Task: estimate the r2SCAN+rVV10 result for La4Ni2Ru [I-42d].
Answer: volume 24.7 Å³ per atom

Task: estimate the r2SCAN+rVV10 result for the (10-10) surface of Cs3Bi2I6Cl3 [P-3m1].
Answer: surface energy 0.17 J/m²

Task: estimate the r2SCAN+rVV10 result for C₂SeU₂ [No. 15].
Answer: net magnetic moment 0.00 μB per atom

Q: What does r2SCAN+rVV10 give for Rh₃Y [No. 194]?
A: The volume is 16.9 Å³ per atom.

Task: estimate the r²SCAN result for the (1-10) surface of Sc3Ni2 [P-1] (no spin) (remark: perhaps lowered by a distortion).
Answer: surface energy 1.38 J/m²

Task: estimate the r2SCAN+rVV10 result for the Cd₃Hg₈Te₁₂V (111) surface [No. 1].
Answer: surface energy 0.34 J/m²

Task: estimate the r²SCAN result for Sc8ZrN6 [C2/m].
Answer: bulk modulus 150 GPa

Task: estimate the HSE result for AlCs₂F₄H [No. 62].
Answer: theoretical band gap 6.98 eV

Task: estimate the r2SCAN+rVV10 result for CuMgO2 [C2/m].
Answer: bulk modulus 158 GPa

Q: What does r2SCAN+rVV10 give for tI32-BaGe₃?
A: The volume is 24.2 Å³ per atom.

Task: estimate the r²SCAN result for Cr₁₂Rh₁₇ [No. 217].
Answer: shear modulus 70 GPa and Young's modulus 188 GPa

Task: estimate the GGA-PBEsol result for the Cu₂Ni (101̄0) surface [No. 164] (spin-restricted).
Answer: surface energy 2.19 J/m²

Q: What does r²SCAN give for the BiPd₆Zr (112) surface [No. 123]?
A: The surface energy is 1.29 J/m².

Task: estimate the the study of a defect (r2SCAN, against HSE06's band edges) result for a Cu interstitial in anatase O₂Ti.
Answer: defect's formation energy in mid-gap, under the growth that favours it -0.58 eV and mid-gap cost of interstitial Cu from its element -0.58 eV

Q: What does HSE give for Ag₁₆In₁₅NbSe₈Te₂₄ [No. 1]?
A: The theoretical band gap is 0.71 eV.

Q: What does rev-vdW-DF2 give for Ag₂PbSe₂ [No. 164]?
A: The formation energy is -0.22 eV per atom.

Q: What does r²SCAN give for the Cu₃La₂Pd (211) surface [No. 51]?
A: The work function is 3.17 eV.

Task: estimate the r²SCAN result for Cu2CdSiTe2S2 [C2].
Answer: density 5.25 g/cm³, energy above competing phases 59 meV/atom and cohesive energy 3.39 eV/atom

Task: estimate the RPBE result for the (10-12) surface of ErAgSn [P63mc].
Answer: adsorption energy of H by RPBE -0.49 eV, adsorption energy of OH by RPBE -1.81 eV and adsorption energy of H less that of OH by RPBE 1.32 eV

Task: estimate the GGA-PBEsol result for MgHf3Fe8 [R3m].
Answer: shear modulus 86 GPa and Young's modulus 223 GPa

Task: estimate the r²SCAN result for the O₆Pb₄Ti (100) surface [No. 9] (remark: perhaps lowered by a distortion).
Answer: surface energy 0.25 J/m²

Task: estimate the r²SCAN result for AlScY [No. 194].
Answer: bulk modulus 63 GPa

Task: estimate the r2SCANh result for Bi₂₃Ge₂O₄₀Sc [No. 1].
Answer: theoretical band gap 3.71 eV

Q: What does HSE give for In2Te5 [C2/m]?
A: The theoretical least direct gap is 1.59 eV and the theoretical band gap with spin-orbit coupling is 1.08 eV.